Calculated properties

r²SCAN+rVV10 predicts that LuCsI$_2$Cl$_2$ in No. 63 has a formation energy of -1.97 eV/atom.
r²SCAN gives CrThH$_8$ in No. 38 a formation energy of -0.22 eV/atom.